First-principles data

When the point defect Co(Sc)× in CoZrScGe₂ in C2/m (30 atoms/cell) is calculated with HSE, the density of states within about 0.4 eV of the Fermi level is 0.327 states/eV per atom, the spin polarisation near the Fermi level is -3.96 %, the net spin moment of the cell is 11.18 μB and the largest spin moment on one atom is 2.119 μB.